First-principles data

UO$_2$(H$_2$AsO$_4$)$_2$·H$_2$O (space group C2/c), hole transport
functional: r2SCAN+SOC
remark: The holes are so heavy that they may hop rather than move in bands, which the calculation assumes
peak relaxation-time-normalized power factor at 300 K: 5.1 ×10¹⁰ W/(m K² s)
peak relaxation-time-normalized power factor at 600 K: 4.8 ×10¹⁰ W/(m K² s)
peak relaxation-time-normalized power factor at 900 K: 4.3 ×10¹⁰ W/(m K² s)

rhodonite (MnSiO3) (space group P-1), at 600 K
functional: r2SCAN+U
third-order anharmonic force in classically sampled thermal configurations as a percent of the harmonic force: 20
100 × τ$_{4ph}$⁻¹/τ$_{total}$⁻¹ for heat-carrying modes: 21
percentage of lattice thermal conductivity from wave-like tunnelling: 62

Zn4MnSe5 (space group R3m)
functional: r2SCAN
phonon cutoff frequency: 255 cm⁻¹
average phonon frequency: 153 cm⁻¹
θ$_D$ (from mean phonon frequency): 293 K
widest phononic band gap: 0 cm⁻¹
energy of zero-point lattice vibrations: 28.4 meV atom⁻¹
heat capacity per unit mass at constant volume and 298 K: 0.333 J/(g K)

Rh2(SO4)3 (space group R-3)
functional: r2SCAN+SOC
remark: The holes are so heavy that they may hop rather than move in bands, which the calculation assumes
σ/τ (undoped, 900 K): 3.3e-05 ×10¹⁸ per Ω m s